Calculated properties

- SrCd₆Ag₄ (space group P6̄m2, no. 187): PBEsol bulk modulus B_0 67 GPa
- Hf₅C₄N (space group Immm, no. 71): PET-OMat-S (machine-learned potential) bulk modulus B_0 241 GPa